reaction AlH(CH3)2* → Al(CH3)2* + H* on Al-terminated RuAl(100) precovered with 1.9 dmbd per nm², 1.61 nm² cell, dmbd: 2,3-dimethylbutadiene | rev-vdW-DF2 (remark: this method missed its lab check on clean surfaces' barriers) | activation barrier relative to the adsorbed reactant 1.28 eV | apparent activation barrier, referenced to the gas-phase reactant -0.49 eV
the reaction Mo(PF3)5* → Mo(PF3)4* + PF3* on Mo/N-terminated β-Mo2N(001) | rev-vdW-DF2 (remark: this method puts whole depositions too far uphill) | surface reaction energy ΔE, each adsorbate in its own cell -1.33 eV
Cl-substituted anatase TiO2 (I41/amd) ([Cl] = 1.8×10²¹ cm⁻³, 3.12% of O sites), periodic charge-neutral dopants, lattice of the undoped crystal from r2SCAN, site point group m, no spin-orbit coupling | TASK on r2SCAN geometries (remark: the same calculation in HSE06 missed its lab check) | m_opt,∥c (undoped host, RBA, matched electron concentration) 13.3 mₑ | optical effective mass perpendicular to the c axis (undoped host, rigid bands, same electron concentration) 0.774 mₑ
wurtzite GaN, (V_{N}–Ca_{Ga}) defect complex, lowest formation energy configuration for each q | r2SCAN meta-GGA (remark: not checked against measurements) | lowest principal value of the elastic dipole tensor for q = +1, EF = E_VBM (positive = expansive) 9.6 eV | middle of the three eigenvalues of the elastic dipole P, charge state q = +1, Fermi level pinned at the VBM, P > 0 for expansion 14.5 eV | elastic dipole tensor, max. principal value (q = +1, EF at VBM, > 0 for expansion) 16.4 eV
migration of B along a Σ3 [1-10](112) symmetric tilt grain boundary in fcc-Ir | DFT (PBEsol) (remark: the same calculation in r2SCAN missed its lab check) | Em(B_i) along [1-10] 1.19 eV | Em(B_i) along [11-1] 3.91 eV
amorphous oxide with a metal composition of In:Ga:Zn = 3:2:1, H atom (neighbours Zn at 1.74 Å (which has 4 O), Zn at 1.80 Å (4 O); nearest O at 2.55 and 2.60 Å) at an O vacancy with one H 2.8 Å away (charge 0; as H on metal; the missing O was bonded to 1 In, 1 Ga and 2 Zn; the metals nearest to the vacant site are Ga at 2.0 Å, In at 2.0 Å, Zn at 2.2 Å, Zn at 2.5 Å and In at 3.6 Å) | LAK on r2SCAN geometries (remark: a learned potential made the glass; it may ionize in a larger cell; this form is never the stable one in HSE06) | atomic s spin population ρs in the PAW sphere 0.025 electrons
HfO2 (space group Pca21), Zr on Hf's site next to interstitial O, charge -1, spin 1/2, about C1 symmetry, nucleus: Hf with 8 O at 2.06 to 2.48 Å, 2.1 Å from the atom with the most spin | r2SCAN on HSE06 geometries (remark: this charge is never the stable one; the electron may be partly the host's own) | spin-up minus spin-down electron count in the atom's Voronoi cell -0.011 electrons
In_3/θ-TaN(0001) with 1 ML NH occupying the next N sites, without surface reaction | r2SCAN+rVV10 (remark: this method missed its lab check; the program warned about an electronic state; the slab's magnetism may be an artefact; an idealized termination) | total energy difference, heaped or upright configuration minus flat-lying configuration 0.22 eV
amorphous oxide with a metal composition of In:Ga:Zn = 2:1:2, O atom (bonded to 1 In and 2 Ga; 2.79 Å from the defect) at interstitial H (charge -1; as H on metal; nearest metals Zn at 1.7 Å, Ga at 2.0 Å, Zn at 2.0 Å, Ga at 3.1 Å and Zn at 3.2 Å) | r2SCAN meta-GGA (remark: such values missed their lab check; a learned potential made the glass; usually not the lowest form at this charge) | ¹⁷O C_Q 4.98 MHz | electric-field-gradient (EFG) asymmetry η 0.27
Ta (space group Im-3m), interstitial He at the 1/2⟨111⟩ edge dislocation, Burgers vector 1/2⟨111⟩, line along ⟨112⟩, glide plane (110), one defect per 8.0 Å of line | DFT (PBEsol) | nearest-neighbor distance of He in the bulk 1.99 Å | Lowdin charge of He, bulk 0.26 e
SiO2/Si(110) stack, added O atom (bonded to 1 H at 0.97 Å and 1 Si at 1.60 Å with an angle of 120°; 4.8 Å into the amorphous SiO2 from the interface) at a Si dangling bond (backed by three O) with added OH (charge 0; 4.5 Å into the amorphous SiO2 from the interface) in a stack | PBEsol ΔSCF on HSE06 geometries (remark: atoms' shifts narrowly missed their lab check; one small model of the interface) | oxygen 1s binding energy minus its average over the interior of the amorphous SiO2 lacking the defect -0.43 eV | O 1s ΔBE (initial-state part, ref. mean BE inside a-SiO2 without the defect) -0.69 eV | final-state term in ΔEB(O 1s), taking the interior mean of the defect-free amorphous SiO2 as zero 0.26 eV
OH-terminated amorphous SiO2 (4.1 OH nm⁻²), Br atom (in a molecule with no bond to the surface; bonded to Ti; one of 4 alike) of intact adsorbed TiBr4, adsorbate coverage of 0.69 per nm² | PBEsol ΔSCF on r2SCAN+rVV10 geometries (remark: not checked against measurements; one small patch, and a learned potential made the glass; the surface is metastable, as it has a lower form) | EB(Br 3d5/2) − EB(Br 3d5/2, Br bonded to Ti in TiBr4 gas) -0.79 eV
amorphous GeS2 network, one triplet O2 molecule | r2SCAN on r2SCAN+rVV10 geometries (remark: not checked against measurements; a learned potential made the glass; the search can miss sites where the gas takes an electron or reacts) | binding energy at the deepest site in the host (free gas as zero, negative if bound, median across 5 cells) -0.05 eV
CCHCHCHCCHCHC(ads) → CCHCHCCCHCHC(ads) + H(ads) on the Pt(111) surface | harmonic transition-state theory on optB88-vdW//rev-vdW-DF2 (remark: the same calculation in rev-vdW-DF2 missed its lab check on barriers) | log10(kf/s⁻¹) at 200 °C 7.5 | log10(kf/s⁻¹) at 300 °C 8.6 | log10(kf/s⁻¹) at 400 °C 9.3 | log10 of the reverse rate constant in s⁻¹ at 300 °C, per site at unit coverages 6.8
amorphous indium-gallium oxide (1:2 In:Ga), O atom (bonded to 3 Ga; 3.70 Å from the defect) at interstitial H (charge +1; as a hydroxyl; nearest metals Ga at 2.5 Å, Ga at 2.7 Å, Ga at 2.7 Å, In at 2.7 Å and Ga at 3.3 Å) | HSE06 on r2SCAN geometries (remark: such values missed their lab check; a learned potential made the glass) | ¹⁷O C_Q 5.45 MHz
ordered Hf0.5Zr0.5O2 (space group No. 7), (V_{O}–Ga_{Hf}) defect complex, O position, neighbour shell 2 Hf + 1 Zr averaging 2.11 Å, spin moment 0 μB at q = -1, 1 μB at q = -2 | HISS + one-dimensional multiphonon theory with HSE06 coupling (remark: such values missed their lab check badly, and real capture can be far faster) | direct MPE electron capture cross section at 300 K (initial charge -1) 1.6e-16 cm²